Computed values

Calculations on C on Al's site next to F on O's site in α-Al2O3 (space group R-3c) (charge +2, atom: F with 3 Al at 1.85 to 2.13 Å, part of the defect) with PBEsol ΔSCF on r2SCAN geometries (remark: such values missed their lab check, which had only other elements) yield a F 1s XPS chemical shift vs. F on the O site (q = +1) of -0.08 eV.